Calculated properties

- triclinic MoFe11C4 [P1]: r2SCAN zz component of the Mo electric-field-gradient tensor in its principal axis system 8.05 ×10²¹ V/m², EFG asymmetry (Mo) 0.40, magnitude of CQ(Mo) 4.28 MHz, highest NQR transition frequency for Mo 1.25 MHz
- orthorhombic ZrSnSe3 [Pnma]: r2SCAN+rVV10 zz component of the Zr electric-field-gradient tensor in its principal axis system -1.96 ×10²¹ V/m², EFG asymmetry (Zr) 0.29, magnitude of CQ(Zr) 8.34 MHz, highest NQR transition frequency for Zr 2.46 MHz, zz component of the Sn electric-field-gradient tensor in its principal axis system -10.1 ×10²¹ V/m², EFG asymmetry (Sn) 0.58